Calculated properties

Calculations on BHBr adsorbed on Mo(321) with rev-vdW-DF2 (remark: some starts fell apart, so it may be short-lived) yield a minimum adsorbate–surface B–Mo distance of 2.17 Å, a minimum adsorbate–surface H–Mo distance of 2.06 Å, a minimum adsorbate–surface Br–Mo distance of 2.77 Å, a B–H bond length in the adsorbate of 1.26 Å and a B–Br bond length in the adsorbate of 2.10 Å.